First-principles data

| Compound | Space group | Theory | Result |
|---|---|---|---|
| YZrIrO6 | P-31c | r²SCAN | separation of the two highest valence bands in the VBM spin channel 0.29 eV |
| BaSrYBiO<sub>6</sub> | F-43m | r²SCAN | Bi 6p electron count per atom (filled states) 1.1; centroid of the occupied Bi 6p PDOS (E<sub>VBM</sub> = 0) -3.66 eV; O 2p electron count per atom (filled states) 5.1; centroid of the occupied O 2p PDOS (E<sub>VBM</sub> = 0) -1.51 eV |
| 6H-SrMnO<sub>3</sub> | P6<sub>3</sub>/mmc | r2SCAN+U | density 5.56 g/cm^3 |
| BaMg2NiZn | P4/mmm | r²SCAN | L* value 75; a* coordinate in CIELAB color space -1; CIELAB b* (+ yellow, − blue) -4; chroma C* 4 |
| OsGe<sub>2</sub> | C2/m | r²SCAN | ε′(633 nm) 22; dielectric loss factor ε″ at 633 nm wavelength 9.1 |
| ScZrPt<sub>2</sub> | Amm2 | r²SCAN | volume-normalised absorption cross-section of a small spherical particle in water over 400–700 nm 15 μm²/μm³; volume-normalised absorption cross-section of a small spherical particle in water over 700–1350 nm 6.4 μm²/μm³ |
| CuMn<sub>3</sub>O<sub>8</sub> | R-3m | r2SCAN+U | mean atomic volume 11.0 Å³ per atom |
| Ag<sub>6</sub>MgS<sub>4</sub> | P4<sub>2</sub>/nmc | r²SCAN | average electron effective mass 0.27 mₑ |